Mo2CoB2 (Immm), r2SCAN-relaxed structure, a < b < c | r²SCAN+SOC + Boltzmann transport with a constant mean free path (remark: not checked against measurements) | transverse Lorentz-force magnetoresistance Δρ/ρ (mean over three axes, B × MFP = 100 T nm): 1.3 % | transverse Lorentz-force magnetoresistance Δρ/ρ (mean over three axes, B × MFP = 1000 T nm): 36 % | three-axis-averaged longitudinal orbital magnetoresistance at Bλ = 100 T·nm: 0.57 % | three-axis-averaged longitudinal orbital magnetoresistance at Bλ = 1000 T·nm: 17 %
Mg3Ni2Ga (Fd-3m), after r2SCAN structural relaxation | r²SCAN + Boltzmann transport with a constant mean free path (remark: not checked against measurements) | transverse Lorentz-force magnetoresistance Δρ/ρ (mean over three axes, B × MFP = 100 T nm): 6.9 % | transverse Lorentz-force magnetoresistance Δρ/ρ (mean over three axes, B × MFP = 1000 T nm): 98 % | three-axis-averaged longitudinal orbital magnetoresistance at Bλ = 100 T·nm: 4.3 % | three-axis-averaged longitudinal orbital magnetoresistance at Bλ = 1000 T·nm: 41 %
Li3Pd (Fm-3m), after r2SCAN structural relaxation | PBEsol + Boltzmann transport with a constant mean free path (remark: not checked against measurements) | transverse Lorentz-force magnetoresistance Δρ/ρ (mean over three axes, B × MFP = 100 T nm): 1.3 % | transverse Lorentz-force magnetoresistance Δρ/ρ (mean over three axes, B × MFP = 1000 T nm): 23 % | three-axis-averaged longitudinal orbital magnetoresistance at Bλ = 100 T·nm: 0.35 % | three-axis-averaged longitudinal orbital magnetoresistance at Bλ = 1000 T·nm: 5.2 %
fluorite-type LuH2, after r2SCAN structural relaxation | PBEsol + Boltzmann transport with a constant mean free path (remark: not checked against measurements) | transverse Lorentz-force magnetoresistance Δρ/ρ (mean over three axes, B × MFP = 100 T nm): 0.056 % | transverse Lorentz-force magnetoresistance Δρ/ρ (mean over three axes, B × MFP = 1000 T nm): 4.8 % | three-axis-averaged longitudinal orbital magnetoresistance at Bλ = 100 T·nm: 0.060 % | three-axis-averaged longitudinal orbital magnetoresistance at Bλ = 1000 T·nm: 5.0 %
ZrRuAs (P-62m), r2SCAN structure | LAK + Boltzmann transport with a constant mean free path (remark: not checked against measurements) | transverse Lorentz-force magnetoresistance Δρ/ρ (mean over three axes, B × MFP = 100 T nm): 2.4 % | transverse Lorentz-force magnetoresistance Δρ/ρ (mean over three axes, B × MFP = 1000 T nm): 53 % | three-axis-averaged longitudinal orbital magnetoresistance at Bλ = 100 T·nm: 1.3 % | three-axis-averaged longitudinal orbital magnetoresistance at Bλ = 1000 T·nm: 27 %
SrNb4O6 (P4/mmm), after r2SCAN structural relaxation | r²SCAN+SOC + Boltzmann transport with a constant mean free path (remark: not checked against measurements) | transverse Lorentz-force magnetoresistance Δρ/ρ (mean over three axes, B × MFP = 100 T nm): 1.7 % | transverse Lorentz-force magnetoresistance Δρ/ρ (mean over three axes, B × MFP = 1000 T nm): 89 % | three-axis-averaged longitudinal orbital magnetoresistance at Bλ = 100 T·nm: 1.0 % | three-axis-averaged longitudinal orbital magnetoresistance at Bλ = 1000 T·nm: 18 %
Nb2C (P-3m1), after r2SCAN structural relaxation | PBEsol + Boltzmann transport with a constant mean free path (remark: not checked against measurements; the lattice has imaginary phonons at 295 K in one or more functionals) | transverse Lorentz-force magnetoresistance Δρ/ρ (mean over three axes, B × MFP = 100 T nm): 3.1 % | transverse Lorentz-force magnetoresistance Δρ/ρ (mean over three axes, B × MFP = 1000 T nm): 97 % | three-axis-averaged longitudinal orbital magnetoresistance at Bλ = 100 T·nm: 1.8 % | three-axis-averaged longitudinal orbital magnetoresistance at Bλ = 1000 T·nm: 38 %
Cu2HgSnTe4 (I-42m), after r2SCAN structural relaxation | PBEsol + Boltzmann transport with a constant mean free path (remark: not checked against measurements; without dispersion, so weakly bound layers or chains may lie too far apart; its Fermi surface is small, so slight doping could change this greatly; it has a gap, or nearly one, in some functional, so may be no metal) | transverse Lorentz-force magnetoresistance Δρ/ρ (mean over three axes, B × MFP = 100 T nm): 4.6 % | transverse Lorentz-force magnetoresistance Δρ/ρ (mean over three axes, B × MFP = 1000 T nm): 190 % | three-axis-averaged longitudinal orbital magnetoresistance at Bλ = 100 T·nm: 1.9 % | three-axis-averaged longitudinal orbital magnetoresistance at Bλ = 1000 T·nm: 16 %